First-principles data

rev-vdW-DF2 gives neutral Ti on the Au site (Ti_Au) in Ti3AuC [Cmcm] (30-atom cell, from the pure elements) (remark: doubtful: it includes the strain energy of another functional's geometry) a defect formation energy of 1.68 eV.